{"formula": "Ge3Si5C6", "sg": "P1, no. 1", "case": "substitutional S on the C site (S_C) (site 6 of 6), sublattice concentration 1/12", "xc": "DFT-PBEsol", "density of states within about 0.4 eV of the Fermi level [states/eV per atom]": 0.176}